DFT results

Q: What does DFT-r2SCAN give for tetragonal Al6WNb (space group P4/mmm, tetragonal)?
A: The ε″ (interband, 0.5 eV) is 39, the ε″ (interband, 0.75 eV) is 15, the ε″ (interband, 1 eV) is 8.9, the ε″ (interband, 1.25 eV) is 8.4, the ε″ (interband, 1.5 eV) is 7.9 and the ε″ (interband, 2 eV) is 25.

Q: What does DFT-r2SCAN give for PdAg2Ga8 (space group C2/m)?
A: The ε″ (interband, 3 eV) is 12 and the ε″ (interband, 5 eV) is 4.0.

Task: estimate the DFT-r2SCAN result for orthorhombic InMg5Y6 (space group Cmmm, orthorhombic).
Answer: ε″ (interband, 3 eV) 12 and ε″ (interband, 5 eV) 5.7

Q: What does DFT-r2SCAN give for tetragonal Rh3CrTi4 (space group P4/mmm, tetragonal)?
A: The ε″ (interband, 3 eV) is 20 and the ε″ (interband, 5 eV) is 12.

Q: What does DFT-r2SCAN give for tetragonal AlIn5 (space group I4/mcm, tetragonal)?
A: The ε″ (interband, 3 eV) is 5.7 and the ε″ (interband, 5 eV) is 1.2.

Task: estimate the DFT-r2SCAN result for orthorhombic Ga5Cu5Y2 (space group Pmmm, orthorhombic).
Answer: ε″ (interband, 0.5 eV) 47, ε″ (interband, 0.75 eV) 30, ε″ (interband, 1 eV) 26, ε″ (interband, 1.25 eV) 25, ε″ (interband, 1.5 eV) 26 and ε″ (interband, 2 eV) 21

Task: estimate the DFT-r2SCAN result for orthorhombic CuIr2B (space group Cmcm, orthorhombic).
Answer: ε″ (interband, 3 eV) 16 and ε″ (interband, 5 eV) 8.4

Q: What does DFT-r2SCAN give for hexagonal Sc3C2Sb (space group P63/mmc, hexagonal)?
A: The ε″ (interband, 3 eV) is 9.9 and the ε″ (interband, 5 eV) is 7.9.

Task: estimate the DFT-r2SCAN result for hexagonal VTa3B8 (space group P6/mmm, hexagonal).
Answer: ε″ (interband, 0.5 eV) 115, ε″ (interband, 0.75 eV) 55, ε″ (interband, 1 eV) 38, ε″ (interband, 1.25 eV) 30, ε″ (interband, 1.5 eV) 23 and ε″ (interband, 2 eV) 17

Task: estimate the DFT-r2SCAN result for tetragonal Rh6MoSc (space group P4/mmm, tetragonal).
Answer: ε″ (interband, 3 eV) 23 and ε″ (interband, 5 eV) 8.8

Task: estimate the DFT-r2SCAN result for orthorhombic IrTiHf (space group Imma, orthorhombic).
Answer: ε″ (interband, 3 eV) 19 and ε″ (interband, 5 eV) 12

Task: estimate the DFT-r2SCAN result for tetragonal Zn4MgLa2Si3 (space group P-4m2, tetragonal).
Answer: ε″ (interband, 0.5 eV) 63, ε″ (interband, 0.75 eV) 39, ε″ (interband, 1 eV) 38, ε″ (interband, 1.25 eV) 30, ε″ (interband, 1.5 eV) 23 and ε″ (interband, 2 eV) 21

Task: estimate the DFT-r2SCAN result for orthorhombic Ni2MgLa2 (space group Cmmm, orthorhombic).
Answer: ε″ (interband, 0.5 eV) 53, ε″ (interband, 0.75 eV) 47, ε″ (interband, 1 eV) 32, ε″ (interband, 1.25 eV) 28, ε″ (interband, 1.5 eV) 29 and ε″ (interband, 2 eV) 17

Q: What does r2SCAN+rVV10 give for orthorhombic Zr2RbSe6 (space group Immm, orthorhombic)?
A: The ε″ (interband, 3 eV) is 3.9 and the ε″ (interband, 5 eV) is 8.7.

Task: estimate the DFT-r2SCAN result for Hf2Co2PdAl5 (space group P4/mbm).
Answer: ε″ (interband, 3 eV) 13 and ε″ (interband, 5 eV) 9.1

Q: What does DFT-r2SCAN give for MgAgAs-type PdYbSb?
A: The ε″ (interband, 3 eV) is 12 and the ε″ (interband, 5 eV) is 11.